Simulation summary

1. reduced-density amorphous InGaZnO4 (ρ = 4.75 g cm⁻³), O atom (bonded to 1 In, 1 Ga and 1 Zn; 2.82 Å from the defect) at an O vacancy (charge 0; the missing O was bonded to 2 In and 1 Ga; nearest metals In at 1.7 Å, Ga at 1.7 Å, In at 1.8 Å, Zn at 3.4 Å and In at 3.8 Å): LAK on r2SCAN geometries (remark: such values missed their lab check; a learned potential made the glass) ¹⁷O quadrupolar coupling constant C_Q 4.79 MHz